First-principles data

TaW2MoN4 in P3m1, (11-20) surface, 4.3 Å film by DFT-r2SCAN => density of states within about 0.2 eV of the Fermi level 0.411 states/eV per atom
AlIn2Ga3As6 in P31m, (10-10) surface, 12.3 Å film by RPBE => electron affinity 3.49 eV